DFT-PBEsol run on ordered Mg0.375Zn0.625O [P3m1, no. 156], aluminum substitutional on magnesium (AlMg) (site 1 of 3), 1 in 9 finished: lattice constant a = 3.261 Å, lattice constant c = 20.60 Å, mean distance from the doped site to its 4 nearest neighbours = 1.803 Å, change in volume per atom = 0.035 %
DFT-PBEsol run on TaNbMo2Al12 [Pmmm] finished: lattice constant a = 3.794 Å, lattice constant b = 7.640 Å, lattice constant c = 8.410 Å